Simulation summary

At the r²SCAN level, LiCaNi4 (R-3m) (no spin) shows an enthalpy of formation of -0.05 eV per atom.

According to r2SCAN+rVV10, CsFeSnTe3 (Fmmm, No. 69) has an enthalpy of formation of -0.49 eV per atom.

When K2SO4 (II, Pnma) is measured, the formation enthalpy is -342.66 kcal/mol (298 K). According to r²SCAN, potassium sulphate (P63mc, No. 186) has an enthalpy of formation of -2.00 eV per atom.

At the r²SCAN level, K3Sb2 (P4/mbm, No. 127) shows an enthalpy of formation of -0.51 eV per atom.

At the r2SCANh level, strontium gallium tantalate (I4/m, No. 87) shows an enthalpy of formation of -3.06 eV per atom.

According to GGA-PBE, Cs3Bi7 (R3, No. 146) has an enthalpy of formation of -0.22 eV per atom.

According to GGA-PBE, Zr2Nb3GaSn3 (P63/mcm, No. 193) has an enthalpy of formation of -0.34 eV per atom.

Measurements on ZrFe2 (Fd-3m) find a formation enthalpy of -75 kJ/mol. At the r²SCAN level, C14 ZrFe2 (P63/mmc) shows an enthalpy of formation of -0.20 eV per atom.

According to vdW-DF-cx, Rb2Li2PtSe3 (Immm, No. 71) has an enthalpy of formation of -0.92 eV per atom.

According to r²SCAN, MnFeIrO4 (Imma) has an enthalpy of formation of -1.40 eV per atom.

At the r2SCAN+U level, Cs5K2Fe2F11 (I4mm) shows an enthalpy of formation of -2.82 eV per atom.

According to r²SCAN, Sr2Cu3Fe3O8 (P-3) has an enthalpy of formation of -1.58 eV per atom.